First-principles data

According to r2SCAN, GaAlTe2 (space group P-6m2) has a density of 4.52 g/cm³, an energy above competing phases of 16 meV/atom and a cohesive energy of 3.20 eV/atom. At the fully quasi-harmonic phonons in HSE06 (with r2SCAN's k-mesh correction) level, magnesium zirconate (space group R-3, no. 148) shows a mean linear thermal expansion at 300 K in the full quasi-harmonic approximation by HSE06 of 9.0 10⁻⁶/K.